Relaxed structures from a DFT study of Al substituting for Si at the (103)[010] symmetric tilt grain boundary in C11b MoSi2

They can include metastable forms and reference structures, such as a clean host or a free molecule. Learned potentials proposed many of the starting structures, and made any amorphous part.

A slab (AlMo60Si119), relaxed in r2SCAN with the first 15 atoms held:
180
Lattice="8.0044 6.1925 0 -8.0044 6.1925 0 0 0 35.27" pbc="T T F"
Si -2.403 2.334 18.648
Si 0.799 2.334 18.648
Mo -4.004 4.343 18.646
Mo -0.802 4.343 18.646
Mo 2.4 4.343 18.646
Mo 5.601 4.343 18.646
Si -5.604 6.364 18.648
Si -2.403 6.364 18.648
Si 0.799 6.364 18.648
Si 4 6.364 18.648
Si 7.202 6.364 18.648
Si -4.004 8.526 18.648
Si -0.802 8.526 18.648
Si 2.4 8.526 18.648
Mo 0.799 10.535 18.646
Si -2.4 3.867 6.497
Si 0.803 3.867 6.497
Si 4.003 3.867 6.497
Si -0.798 10.059 6.497
Si 2.403 10.06 6.497
Mo -0.795 1.835 6.613
Si -7.203 6.068 6.578
Si -4.001 6.068 6.578
Si -0.8 6.069 6.579
Si 2.403 6.068 6.578
Si 5.604 6.069 6.579
Mo -5.598 8.027 6.613
Mo -2.396 8.027 6.613
Mo 0.806 8.027 6.613
Mo 4.007 8.027 6.613
Si -2.399 2.271 8.514
Si 0.803 2.271 8.514
Mo -4.002 4.356 8.529
Mo -0.8 4.356 8.529
Mo 2.401 4.356 8.529
Mo 5.603 4.356 8.529
Si -5.602 6.413 8.541
Si -2.4 6.413 8.541
Si 0.802 6.413 8.541
Si 4.004 6.413 8.541
Si 7.206 6.413 8.541
Si -4 8.463 8.514
Si -0.798 8.463 8.514
Si 2.404 8.463 8.514
Mo 0.8 10.548 8.529
Si -5.602 4.768 10.541
Si -2.4 4.768 10.541
Si 0.801 4.768 10.541
Si 4.003 4.768 10.541
Si -0.799 10.96 10.541
Mo 0.801 0.631 10.582
Si -0.8 2.689 10.564
Si 2.402 2.689 10.564
Mo -4.001 6.824 10.582
Mo -0.8 6.824 10.582
Mo 2.402 6.824 10.582
Mo 5.604 6.824 10.582
Si -2.4 8.881 10.564
Si 0.801 8.881 10.564
Si 4.003 8.881 10.564
Si -0.799 1.048 12.57
Mo -2.401 3.104 12.587
Mo 0.801 3.104 12.587
Mo 4.003 3.104 12.587
Si -4.002 5.161 12.593
Si -0.8 5.161 12.593
Si 2.402 5.16 12.593
Si 5.604 5.161 12.593
Si -5.602 7.24 12.57
Si -2.4 7.24 12.57
Si 0.802 7.24 12.57
Si 4.003 7.24 12.57
Mo -0.8 9.297 12.587
Mo 2.402 9.297 12.587
Si 0.801 11.353 12.593
Si 0.801 1.442 14.616
Si -4.001 3.527 14.59
Si -0.8 3.527 14.59
Si 2.402 3.527 14.59
Mo -5.603 5.584 14.612
Mo -2.401 5.584 14.612
Mo 0.801 5.584 14.612
Mo 4.003 5.584 14.612
Mo 7.205 5.584 14.612
Si -4.002 7.635 14.616
Si -0.8 7.635 14.616
Si 2.402 7.635 14.616
Si 5.604 7.635 14.616
Si -2.401 9.72 14.59
Si 0.801 9.72 14.59
Mo -0.799 1.863 16.629
Mo 2.403 1.863 16.629
Si -2.401 3.919 16.627
Si 0.801 3.919 16.627
Si 4.003 3.919 16.627
Si -7.204 5.997 16.628
Si -4.002 5.997 16.628
Si -0.8 5.997 16.628
Si 2.402 5.997 16.628
Si 5.603 5.997 16.628
Mo -2.4 8.055 16.629
Mo 0.802 8.056 16.629
Mo 4.004 8.056 16.629
Si -0.8 10.112 16.627
Si 2.401 10.112 16.627
Mo -0.805 1.863 20.66
Mo 2.397 1.863 20.661
Si -2.405 3.92 20.669
Si 0.797 3.92 20.67
Si 3.999 3.92 20.67
Si -7.208 5.997 20.669
Si -4.006 5.997 20.67
Si -0.804 5.997 20.669
Si 2.398 5.997 20.669
Si 5.6 5.997 20.669
Mo -2.407 8.055 20.661
Mo 0.794 8.055 20.66
Mo 3.997 8.055 20.659
Si -0.804 10.112 20.67
Si 2.397 10.112 20.67
Si 0.799 1.443 22.683
Si -4.006 3.525 22.705
Si -0.802 3.525 22.706
Si 2.399 3.526 22.708
Mo -5.607 5.585 22.681
Mo -2.404 5.585 22.681
Mo 0.797 5.585 22.682
Mo 3.999 5.586 22.683
Mo 7.2 5.585 22.682
Si -4.006 7.636 22.685
Si -0.806 7.636 22.683
Si 2.398 7.635 22.681
Si 5.6 7.635 22.681
Si -2.406 9.719 22.708
Si 0.795 9.717 22.706
Si -0.804 1.058 24.727
Mo -2.403 3.109 24.688
Mo 0.8 3.111 24.694
Mo 3.999 3.114 24.698
Si -4.006 5.171 24.705
Si -0.803 5.17 24.704
Si 2.402 5.17 24.71
Si 5.596 5.17 24.71
Si -5.604 7.248 24.736
Si -2.408 7.248 24.736
Si 3.999 7.249 24.73
Si 0.797 7.251 24.727
Mo -0.807 9.304 24.694
Mo 2.396 9.302 24.688
Si 0.796 11.362 24.704
Mo 0.794 0.642 26.736
Si -0.79 2.697 26.737
Mo -4.006 6.807 26.73
Mo -0.802 6.834 26.736
Mo 2.396 6.844 26.734
Mo 5.601 6.844 26.735
Si 0.785 8.889 26.737
Si 3.999 8.894 26.727
Si 2.423 2.7 26.756
Si -5.603 4.746 26.753
Si -2.406 4.746 26.753
Si 4 4.745 26.788
Si 0.796 4.754 26.752
Si -2.429 8.892 26.756
Si -0.801 10.947 26.752
Si -2.4 2.355 28.682
Si 0.859 2.359 28.717
Mo -4.003 4.305 28.661
Mo -0.802 4.313 28.659
Mo 2.366 4.377 28.672
Mo 5.638 4.375 28.671
Si 2.397 8.545 28.684
Si -0.862 8.551 28.716
Mo 0.802 10.505 28.659
Si -5.651 6.343 28.757
Si -2.36 6.342 28.757
Si 0.782 6.362 28.774
Si 3.999 6.378 28.757
Si 7.217 6.36 28.774
Al -4.005 8.475 28.873

A slab (AlMo60Si119), relaxed in r2SCAN with the first 15 atoms held:
180
Lattice="8.0044 6.1925 0 -8.0044 6.1925 0 0 0 35.27" pbc="T T F"
Si -2.403 2.334 18.648
Si 0.799 2.334 18.648
Mo -4.004 4.343 18.646
Mo -0.802 4.343 18.646
Mo 2.4 4.343 18.646
Mo 5.601 4.343 18.646
Si -5.604 6.364 18.648
Si -2.403 6.364 18.648
Si 0.799 6.364 18.648
Si 4 6.364 18.648
Si 7.202 6.364 18.648
Si -4.004 8.526 18.648
Si -0.802 8.526 18.648
Si 2.4 8.526 18.648
Mo 0.799 10.535 18.646
Si -2.4 3.868 6.497
Si 0.802 3.868 6.497
Si 4.003 3.868 6.497
Si -0.798 10.061 6.497
Si 2.403 10.061 6.497
Mo -0.796 1.836 6.613
Si -7.204 6.069 6.579
Si -4.001 6.069 6.579
Si -0.8 6.07 6.579
Si 2.402 6.069 6.578
Si 5.604 6.07 6.579
Mo -5.599 8.028 6.613
Mo -2.397 8.028 6.613
Mo 0.805 8.028 6.613
Mo 4.007 8.028 6.613
Si -2.399 2.272 8.514
Si 0.803 2.272 8.514
Mo -4.002 4.357 8.529
Mo -0.801 4.357 8.529
Mo 2.401 4.357 8.529
Mo 5.603 4.357 8.529
Si -5.602 6.414 8.541
Si -2.4 6.414 8.541
Si 0.802 6.414 8.541
Si 4.003 6.414 8.541
Si 7.205 6.414 8.541
Si -4 8.464 8.514
Si -0.798 8.464 8.514
Si 2.403 8.464 8.514
Mo 0.8 10.549 8.529
Si -5.602 4.769 10.541
Si -2.4 4.769 10.541
Si 0.801 4.769 10.541
Si 4.003 4.769 10.541
Si -0.8 10.961 10.541
Mo 0.801 0.632 10.582
Si -0.8 2.69 10.564
Si 2.402 2.69 10.564
Mo -4.002 6.825 10.582
Mo -0.8 6.825 10.582
Mo 2.402 6.825 10.582
Mo 5.604 6.825 10.582
Si -2.401 8.882 10.564
Si 0.801 8.882 10.564
Si 4.003 8.882 10.564
Si -0.8 1.048 12.57
Mo -2.401 3.105 12.588
Mo 0.801 3.105 12.588
Mo 4.003 3.105 12.587
Si -4.002 5.161 12.594
Si -0.8 5.161 12.594
Si 2.402 5.161 12.594
Si 5.604 5.161 12.594
Si -5.602 7.241 12.57
Si -2.4 7.241 12.57
Si 0.801 7.241 12.57
Si 4.003 7.241 12.57
Mo -0.8 9.297 12.587
Mo 2.402 9.298 12.587
Si 0.801 11.354 12.594
Si 0.801 1.443 14.616
Si -4.002 3.528 14.59
Si -0.8 3.528 14.59
Si 2.402 3.528 14.59
Mo -5.603 5.584 14.612
Mo -2.401 5.584 14.613
Mo 0.801 5.584 14.612
Mo 4.003 5.585 14.613
Mo 7.204 5.585 14.613
Si -4.002 7.636 14.616
Si -0.8 7.636 14.616
Si 2.401 7.636 14.616
Si 5.603 7.635 14.616
Si -2.401 9.72 14.59
Si 0.801 9.72 14.59
Mo -0.799 1.863 16.63
Mo 2.403 1.864 16.628
Si -2.401 3.919 16.627
Si 0.801 3.92 16.627
Si 4.002 3.92 16.627
Si -7.203 5.997 16.629
Si -4.002 5.997 16.628
Si -0.8 5.997 16.629
Si 2.401 5.997 16.628
Si 5.603 5.997 16.628
Mo -2.4 8.056 16.629
Mo 0.802 8.056 16.628
Mo 4.003 8.056 16.629
Si -0.8 10.112 16.627
Si 2.401 10.112 16.627
Mo -0.807 1.864 20.66
Mo 2.395 1.863 20.657
Si -2.405 3.921 20.672
Si 0.796 3.92 20.67
Si 3.999 3.92 20.67
Si -7.209 5.997 20.671
Si -4.006 5.998 20.67
Si -0.804 5.998 20.67
Si 2.399 5.997 20.671
Si 5.6 5.997 20.671
Mo -2.406 8.054 20.658
Mo 0.797 8.055 20.657
Mo 3.998 8.056 20.66
Si -0.804 10.112 20.67
Si 2.398 10.113 20.67
Si 0.796 1.443 22.683
Si -4.007 3.525 22.707
Si -0.803 3.525 22.707
Si 2.398 3.524 22.704
Mo -5.607 5.584 22.681
Mo -2.405 5.589 22.689
Mo 0.797 5.584 22.681
Mo 4 5.588 22.683
Mo 7.199 5.588 22.683
Si -4.005 7.635 22.684
Si -0.805 7.635 22.684
Si 2.399 7.635 22.683
Si 5.6 7.635 22.684
Si -2.405 9.718 22.702
Si 0.796 9.717 22.704
Si -0.807 1.054 24.733
Mo -2.405 3.11 24.691
Mo 0.795 3.109 24.694
Mo 3.975 3.117 24.665
Si -4.006 5.172 24.707
Si -0.803 5.172 24.706
Si 2.397 5.171 24.707
Si 5.6 5.15 24.723
Si -5.607 7.249 24.729
Si 0.798 7.249 24.729
Si 4.002 7.247 24.733
Mo -0.78 9.309 24.665
Mo 2.399 9.302 24.695
Si 0.797 11.364 24.707
Si -2.405 7.264 24.752
Mo 0.794 0.646 26.745
Si -0.797 2.707 26.73
Si 2.423 2.702 26.734
Mo -4.034 6.805 26.748
Mo -0.776 6.805 26.746
Mo 2.4 6.838 26.746
Al -2.404 8.912 26.739
Si 0.772 8.894 26.734
Si 3.994 8.899 26.729
Si -5.605 4.753 26.757
Si -2.404 4.751 26.756
Si 0.797 4.754 26.756
Si 4.002 4.761 26.78
Mo 5.599 6.848 26.75
Si -0.805 10.954 26.78
Si -2.403 2.37 28.681
Si 0.797 2.358 28.694
Mo -4.003 4.318 28.666
Mo -0.798 4.318 28.666
Mo 2.388 4.323 28.675
Mo 5.604 4.362 28.722
Si -2.404 6.368 28.748
Si -4.003 8.566 28.715
Si -0.804 8.565 28.716
Si 2.402 8.551 28.693
Mo 0.813 10.515 28.675
Si -5.615 6.359 28.781
Si 0.804 6.359 28.78
Si 3.985 6.367 28.775
Si 7.216 6.367 28.776
